An In atom (bonded to 5 O and 1 H; to 5 O without the defect; 1.92 Å from the defect) at interstitial H (charge -1; as H on metal; nearest metals In at 1.9 Å, In at 1.9 Å, Ga at 3.2 Å, Ga at 3.2 Å and Zn at 3.3 Å) in amorphous InGaZnO4 of low density (4.75 g/cm³) was studied in DFT-r2SCAN (remark: such values missed their lab check, which had only other elements; a learned potential made the glass; usually not the lowest form at this charge; includes a lasting rearrangement of the glass), where its ¹¹⁵In C_Q equals -152 MHz and its asymmetry ηQ of the quadrupole coupling tensor equals 0.45.